- Co₂PtNi₂Al₅, (101)-oriented film, slab thickness of about 8 Å, indexed in the ordered cell, Al atoms nearest the surface replaced with Cu: PBEsol E_vac − E_F 4.5 eV
- NbIrB₃ [No. 63], (001) slab, 7.9-Å-thick slab: r2SCAN E_vac − E_F 5.1 eV
- Mg₆PtGa₂ [No. 189], (10-10) slab, 13.4-Å-thick slab: r2SCAN E_vac − E_F 3.9 eV
- FeCo₆Ni₂ [No. 71], (110) slab, 9.3-Å-thick slab: PBEsol E_vac − E_F 4.4 eV